* a-InZnO (In:Zn = 1:2), O atom (bonded to 2 In and 2 Zn; 3.32 Å from the defect) at an O vacancy (charge +2; the missing O was bonded to 1 In and 3 Zn; nearest metals Zn at 2.3 Å, In at 2.4 Å, Zn at 2.8 Å, Zn at 2.9 Å and Zn at 3.0 Å): HSE06 on r²SCAN geometries (remark: such values missed their lab check; a learned potential made the glass) quadrupole coupling C_Q of ¹⁷O 1.67 MHz
* a-GaZnO (Ga:Zn = 5:1), O atom (bonded to 3 Ga at 1.87 to 1.91 Å), sample 7, generated by quenching, no defect introduced: r²SCAN with semicore states (remark: such values missed their lab check; a learned potential made the glass) quadrupole coupling C_Q of ¹⁷O 5.93 MHz